Within DFT (r2SCAN), monoclinic Cs2CrO4 [P2_1/m, no. 11] is found to have a relative mass loss Δm/m0 for the first O2 release step of 3.5 %.
Within DFT (r2SCAN), monoclinic Rb5TlO4 [P2_1/m, no. 11] is found to have a relative mass loss Δm/m0 for the first O2 release step of 2.3 %.